Task: estimate the r2SCAN result for KLaSe2 (space group R-3m).
Answer: electronic permittivity by r2SCAN 4.84

Q: What does r2SCAN give for K2CuP (space group Cmcm, #63)?
A: The electronic permittivity by r2SCAN is 5.67.

Task: estimate the r2SCAN result for LiTl2LuF6 (space group Fm-3m, #225).
Answer: electronic permittivity by r2SCAN 2.94

Q: What does r2SCAN give for sulvanite-type Cu3TaSe4 (space group P-43m)?
A: The electronic permittivity by r2SCAN is 6.80.